Formula & Space group & Case & Method & Remark & ε_⊥ (normal to the (001) plane) [%] \\
\hline
tetragonal Ni7FeMn6 & P4/mmm & biaxial ε_∥ = -4.5%, (001) plane & PBE & - & 9.463 \\
tetragonal TaGeSi & I4mm & biaxial ε_∥ = +0.75%, (001) plane & PBE & - & -0.343 \\
tetragonal AlCuRbN2 & P-4m2 & biaxial ε_∥ = -1%, (001) plane & PBE & doubtful & 0.561 \\
tetragonal CuNaS & P4/nmm & biaxial ε_∥ = +2%, (001) plane & PBEsol & - & -1.699 \\
tetragonal Ba3GeO5 & I4/mcm & biaxial ε_∥ = +1%, (001) plane & PBE & - & -0.970 \\
tetragonal barium iron arsenide & I4/mmm & biaxial ε_∥ = +3%, (001) plane & PBEsol & - & -3.869 \\
kesterite-type CNTS & - & biaxial ε_∥ = -2.25%, (001) plane & PBEsol & - & 3.115 \\
tetragonal Ti2PbBaO6 & I4mm & biaxial ε_∥ = -0.8%, (001) plane & PBEsol & - & 1.802 \\